Calculated properties

Task: estimate the PET-OMat-S (machine-learned potential) result for AgInTeSe (Pc).
Answer: Voigt–Reuss–Hill shear modulus 13.17 GPa, aggregate Young's modulus Y (VRH) 35.55 GPa, Γ-point frequency of the computational cell's topmost phonon branch 185.3 1/cm, alloy formation enthalpy from the Pna21 parent compounds AgInSe₂ and AgInTe₂ 7.414 meV per atom, polycrystalline Poisson's ratio ν (Hill average) 0.349 and longitudinal wave velocity of the polycrystalline aggregate 3.192 km/s

Task: estimate the rVV10 result for a CoNi₂(0001) slab (P-3m1) (6.0 Å thick film).
Answer: DOS within ~0.2 eV of EF 1.359 states/eV per atom, spin polarisation in the vicinity of the Fermi level -78.00 % and max. atomic spin moment ms 1.748 μ_B

Task: estimate the rMS-RPBEl result for a La₅RuSe₄(110) slab (I4/m) (13.4 Å thick film).
Answer: DOS within ~0.2 eV of EF 0.594 states/eV per atom

Task: estimate the HSE06 result for a HfZr₂Co₃(10-10) slab (P-3m1) (11.5 Å thick film) (remark: doubtful).
Answer: magnetic moment per atom 0.46 μ_B/atom

Q: What does GGA-PBEsol give for germanium-site arsenic (As(Ge)) (site 1 of 2) in ordered La₄Ge₂.₅Sn₀.₅ (I-4) (1-in-10 replacement)?
A: The substitution energy E_sub is -1.27 eV.

Task: estimate the BEEF-vdW result for Zn3TaNb2F18 (Immm) (remark: doubtful: the average over energy may be far from the value at the Fermi level itself, and can even change the other way).
Answer: DOS within ~0.4 eV of EF 1.019 states/eV per atom

Task: estimate the SevenNet-0 (machine-learned potential) result for La4CoBi2 (Cmmm).
Answer: Voigt–Reuss–Hill shear modulus 9.14 GPa, aggregate Young's modulus Y (VRH) 25.71 GPa, polycrystalline Poisson's ratio ν (Hill average) 0.406, longitudinal wave velocity of the polycrystalline aggregate 2.700 km/s, polycrystalline shear wave velocity 1.073 km/s and Debye temperature ΘD from the average sound velocity 115.4 K

Q: What does r²SCAN give for a Cu₂Al(10-10) slab (P-3m1) (7.1 Å thick film)?
A: The average nearest-neighbour interatomic distance is 2.483 angstrom, the geometric slab thickness excluding atomic radii is 5.473 angstrom and the min. internuclear distance is 2.453 angstrom.

Task: estimate the r²SCAN result for calcium-site sodium (Na(Ca)) in Ca₂FePbO₆ (P2₁/c) (1-in-8 replacement) (remark: not the ground state).
Answer: net spin magnetisation per cell 15 μ_B and max. atomic spin moment ms 3.213 μ_B

Task: estimate the MS0 result for Co₂AgAl₄ (R-3m).
Answer: magnetic moment per atom 0.24 μ_B/atom

Q: What does HSEsol give for Co3Si (Pmmn)?
A: The magnetic moment per atom is 1.23 μ_B/atom.

Q: What does HSE06 give for Rh₂In₉ (P2₁/c)?
A: The theoretical electronic band gap is 0.00 eV.

Q: What does r²SCAN give for a LaHf₂Ir₂(100) slab (I4/mmm) (4.5 Å thick film)?
A: The DOS within ~0.2 eV of EF is 1.037 states/eV per atom.

Task: estimate the r2SCAN+D3(BJ)-ATM result for gallium-site germanium (Ge(Ga)) in Mg₉InGa₂ (P4/mmm) (1-in-8 replacement).
Answer: substitution energy E_sub 0.00 eV

Task: estimate the vdW-DF-C09 result for Fe₈Ir (I4/mmm) (remark: doubtful: it includes the strain energy of another functional's geometry).
Answer: formation enthalpy 0.02 eV atom⁻¹

Q: What does r²SCAN give for a V₃Mo₈(100) slab (C2/m) (4.7 Å thick film)?
A: The workfunction is 4.22 eV.

Q: What does HSE06 give for Rh5Si3 (Pbam)?
A: The formation enthalpy is -0.98 eV atom⁻¹.

Task: estimate the r2SCAN+D3(BJ)-ATM result for tantalum-site iridium (Ir(Ta)) in D022 TaAl₃ (I4/mmm) (1-in-9 replacement).
Answer: substitution energy E_sub 0.18 eV

Task: estimate the GGA-PBEsol result for a RuRh(10-11) slab (P-3m1) (9.0 Å thick film).
Answer: workfunction 4.79 eV

Task: estimate the r²SCAN result for a (010) film of Hf3Ti2In (about 13 Å thick ({110} on the underlying tetragonal axes), with Zr for the outermost Ti).
Answer: DOS within ~0.2 eV of EF 0.891 states/eV per atom, spin polarisation in the vicinity of the Fermi level 6.41 % and max. atomic spin moment ms 0.250 μ_B

Task: estimate the TM result for a Ba₂Pt₄InSn(10-10) slab (P-3m1) (12.0 Å thick film).
Answer: DOS within ~0.2 eV of EF 0.588 states/eV per atom

Task: estimate the GGA-PBEsol result for the (10-11) surface of Co4Cu (R-3m) (6.4 Å film).
Answer: workfunction 4.57 eV

Q: What does HSE12s give for a LaHfAu₂Ga₂(11-20) slab (P-6m2) (6.7 Å thick film)?
A: The DOS within ~0.2 eV of EF is 0.626 states/eV per atom.

Q: What does r²SCAN give for a BaZn(110) slab (Pm-3m) (11.3 Å thick film)?
A: The average nearest-neighbour interatomic distance is 3.363 angstrom, the geometric slab thickness excluding atomic radii is 8.770 angstrom and the min. internuclear distance is 3.342 angstrom.